Calculated properties

Task: estimate the r2SCAN result for B2Eu3O6 (C2/c) (temperature: 300 K).
Answer: force from third-order IFCs as % of that from second-order IFCs at classical thermal displacements 15, percentage of the inverse lifetime of heat-carrying phonons due to four-phonon collisions 9 and percentage contribution of tunneling to thermal conductivity 10

Task: estimate the r2SCAN result for Al2GeS (I-42d) (temperature: 600 K).
Answer: force from third-order IFCs as % of that from second-order IFCs at classical thermal displacements 25, percentage of the inverse lifetime of heat-carrying phonons due to four-phonon collisions 13 and percentage contribution of tunneling to thermal conductivity 3

Task: estimate the r²SCAN+rVV10 result for AlInTe3 (Cc) (temperature: 300 K).
Answer: force from third-order IFCs as % of that from second-order IFCs at classical thermal displacements 19, percentage of the inverse lifetime of heat-carrying phonons due to four-phonon collisions 11 and percentage contribution of tunneling to thermal conductivity 2

Q: What does r2SCAN give for D022 Pt3V (temperature: 300 K)?
A: The force from third-order IFCs as % of that from second-order IFCs at classical thermal displacements is 16, the percentage of the inverse lifetime of heat-carrying phonons due to four-phonon collisions is 8 and the percentage contribution of tunneling to thermal conductivity is 2.

Task: estimate the r2SCAN result for Cr2NiSe4 (C2/m) (temperature: 300 K).
Answer: force from third-order IFCs as % of that from second-order IFCs at classical thermal displacements 18, percentage of the inverse lifetime of heat-carrying phonons due to four-phonon collisions 8 and percentage contribution of tunneling to thermal conductivity 3

Q: What does r²SCAN+rVV10 give for AsBa2MgP (Cmc2_1) (temperature: 600 K)?
A: The force from third-order IFCs as % of that from second-order IFCs at classical thermal displacements is 26, the percentage of the inverse lifetime of heat-carrying phonons due to four-phonon collisions is 9 and the percentage contribution of tunneling to thermal conductivity is 10.

Task: estimate the r2SCAN result for EuHfS3 (Pnma) (temperature: 300 K).
Answer: force from third-order IFCs as % of that from second-order IFCs at classical thermal displacements 18, percentage of the inverse lifetime of heat-carrying phonons due to four-phonon collisions 13 and percentage contribution of tunneling to thermal conductivity 8

Q: What does r²SCAN+U give for Mn2FeNbO6 (R3) (at 600 K)?
A: The force from third-order IFCs as % of that from second-order IFCs at classical thermal displacements is 23, the percentage of the inverse lifetime of heat-carrying phonons due to four-phonon collisions is 13 and the percentage contribution of tunneling to thermal conductivity is 28.

Task: estimate the r2SCAN result for Li16N8Nb2O (R-3) (temperature: 300 K).
Answer: force from third-order IFCs as % of that from second-order IFCs at classical thermal displacements 15, percentage of the inverse lifetime of heat-carrying phonons due to four-phonon collisions 5 and percentage contribution of tunneling to thermal conductivity 19

Q: What does r2SCAN give for BeMgP4Si2 (I-4) (temperature: 300 K)?
A: The force from third-order IFCs as % of that from second-order IFCs at classical thermal displacements is 15, the percentage of the inverse lifetime of heat-carrying phonons due to four-phonon collisions is 6 and the percentage contribution of tunneling to thermal conductivity is 0.00.

Q: What does r2SCAN give for AgZnRhF6 (P-31c) (at 300 K)?
A: The force from third-order IFCs as % of that from second-order IFCs at classical thermal displacements is 20, the percentage of the inverse lifetime of heat-carrying phonons due to four-phonon collisions is 15 and the percentage contribution of tunneling to thermal conductivity is 17.

Q: What does r²SCAN+U give for LiMnO4P (Cmcm) (temperature: 600 K)?
A: The force from third-order IFCs as % of that from second-order IFCs at classical thermal displacements is 21, the percentage of the inverse lifetime of heat-carrying phonons due to four-phonon collisions is 17 and the percentage contribution of tunneling to thermal conductivity is 20.

Q: What does r2SCAN give for spinel Al5CuS8 (temperature: 600 K)?
A: The force from third-order IFCs as % of that from second-order IFCs at classical thermal displacements is 23, the percentage of the inverse lifetime of heat-carrying phonons due to four-phonon collisions is 11 and the percentage contribution of tunneling to thermal conductivity is 14.

Q: What does r2SCAN give for breyite (CaSiO3) (P-1) (at 600 K)?
A: The force from third-order IFCs as % of that from second-order IFCs at classical thermal displacements is 20, the percentage of the inverse lifetime of heat-carrying phonons due to four-phonon collisions is 13 and the percentage contribution of tunneling to thermal conductivity is 38.

Task: estimate the r²SCAN+U result for LaMn2O12Sr3W2 (P1) (temperature: 300 K).
Answer: force from third-order IFCs as % of that from second-order IFCs at classical thermal displacements 17, percentage of the inverse lifetime of heat-carrying phonons due to four-phonon collisions 7 and percentage contribution of tunneling to thermal conductivity 17

Q: What does r²SCAN+rVV10 give for CdBe4Te5 (I-4m2) (at 300 K)?
A: The force from third-order IFCs as % of that from second-order IFCs at classical thermal displacements is 18, the percentage of the inverse lifetime of heat-carrying phonons due to four-phonon collisions is 10 and the percentage contribution of tunneling to thermal conductivity is 1.